Simulation summary

Task: estimate the r2SCAN meta-GGA result for C2Pu2Th (R-3m).
Answer: unscreened intraband plasma energy 1.28 eV, lowest principal unscreened plasma frequency 0.27 eV, lowest plasmon frequency 14.29 eV, solar absorptance at zero transmittance 50 %, daylight transmission at 10 nm thickness 33 % and spectral width of the hyperbolic regime 0.00 eV

Task: estimate the r2SCAN meta-GGA result for Al3Co2Ni (P4/mmm).
Answer: unscreened intraband plasma energy 4.58 eV, lowest plasmon frequency 19.05 eV, solar absorptance at zero transmittance 45 %, daylight transmission at 10 nm thickness 35 % and average interband ε₂ between 800 and 2500 nm 23